DFT results

At the r2SCAN ΔSCF on r2SCAN+rVV10 geometries level, a surface Pt atom (bonded to H and 9 Pt; level with the adsorbate-free surface's top heavy atom; one of 3 alike) beside adsorbed atomic H on bare Pt(111) (coverage 0.94 per nm²) shows a Pt 4f7/2 core-level binding energy (CLBE, Fermi-level reference, aligned to one measured peak) of 70.85 eV, a Pt 4f7/2 binding energy shift relative to the substrate peak of -0.21 eV, an initial-state component of the Pt 4f7/2 binding energy shift with respect to the substrate line of -0.42 eV and a relaxation contribution to the Pt 4f7/2 chemical shift with respect to the substrate peak of 0.21 eV.